First-principles data

Crystal	Case	Functional	Remark	d(Pd–H) [Å]	Lower end of the Pd–Pd bond-length range [Å]	Maximum Pd–Pd bond length [Å]	Palladium–arsenic bond distance to the adsorbate [Å]
bare Pd(111)	surface Pd atom (bonded to H and 9 Pd, and to As of the adsorbate; 0.1 Å above the adsorbate-free surface's top heavy atom) beside reacted AsH3 (split into As (on Pd) and 3 × H (on Pd)), coverage 0.95 per nm²	r2SCAN+rVV10	other products may be lower	1.84	2.76	2.83	2.35